Computed values

## CsI7 (space group Cmcm), (201) surface
r2SCAN+rVV10 results
remark: perhaps lowered by a distortion
γ_surf: 0.12 J/m2

## orthorhombic CaFeO3, (001) slab
r2SCAN results
E_vac − EF: 5.71 eV

## AgNb2Se4 (space group #62)
r2SCAN results
surface energy of the most stable facet and termination: 0.07 J/m2
work function ϕ of the energetically favoured termination of the easiest-to-form crystal face: 5.62 eV

## Lu2Ge2O7 (space group C2/m)
HSE06 results
theoretical direct band gap: 5.75 eV

## LaCu2Al3 (space group P6/mmm), interstitial H
r2SCAN results
binding energy of an extra hydrogen atom to the host lattice: -0.21 eV
relaxation volume of one H interstitial: 1.5 Å3
change in total magnetic moment of the cell on adding one H atom: 0.00 Bohr magnetons

## HgGeTe (space group #44)
r2SCAN+rVV10 results
theoretical density: 7.27 g cm⁻³
signed distance to the hull of all other phases (positive above): 90 meV/atom
crystal binding energy relative to isolated atoms: 2.45 eV/atom
electronic DOS g(EF): 0.01 per eV per atom

## Ho2GaSe (space group #63), neutral Se vacancy defect (Vac_Se), in the selenium-rich limit
r2SCAN results
defect formation enthalpy ΔHf: 4.84 eV

## wolframite-type GaTaO4, interstitial Al atom (Al_i)
the study of a defect (r2SCAN, against HSE06's band edges, with one trapped carrier's self-interaction removed) results
energy of formation of the defect with the Fermi energy at the gap centre, in the growth limit that favours it: -0.89 eV
formation energy of the interstitial with the Fermi level at midgap, referenced to the pure element: -4.01 eV